First-principles data

Formula & Case & Theory & Distance from the Ba atom to its nearest neighbour, Sb (charge +1) [Å] & Displacement of the Ba atom from the lattice site (charge +1) [Å] & Distance from the Ba atom to its nearest neighbour, Sb (charge 0) [Å] & Displacement of the Ba atom from the lattice site (charge 0) [Å] & Distance from the Ba atom to its nearest neighbour, Sb (charge -1) [Å] & Displacement of the Ba atom from the lattice site (charge -1) [Å] \\
\hline
gallium antimonide & Ga-site Ba (Ba$_\text{Ga}$) & HSE06 & 3.20 & 1.44 & 3.20 & 1.43 & 3.11 & 1.33 \\